Simulation summary

Crystal, Case, Method, Remark, Initial-state gallium 1s core-electron binding energy minus its mean value in the film without defects [eV], "Ga 1s binding energy shift in the initial-state approximation, relative to the same atom without the defect [eV]"
"In-Ga-Zn oxide (amorphous, 1:3:2 metal atomic ratio)", "Ga atom (with a share of the trapped electrons; neighbours O at 1.92, 1.93 and 2.01 Å; nearest metal Zn at 2.44 Å; 1.61 Å from the defect) at an O vacancy (charge 0; the missing O was bonded to 1 Ga and 3 Zn; nearest metals Zn at 1.4 Å, Ga at 1.6 Å, Zn at 2.0 Å, Zn at 2.0 Å and Ga at 3.1 Å)", DFT-r2SCAN, not checked against measurements; a learned potential made the glass; with the core hole its sign may differ, 0.37, 0.15